DFT results

zinc blende gallium(III) arsenide, point defect Feᵢ, charge +2, spin 2, about C3v symmetry, nucleus: As with 1 Fe at 2.48 Å and 4 Ga at 2.51 to 2.55 Å, 2.48 Å from the atom with the most spin, mean of 3 alike / PBEsol on HSE06 geometries / ⁷⁵As nuclear quadrupole coupling constant: -20.5 MHz / Voronoi atomic spin population ρ: 0.121 electrons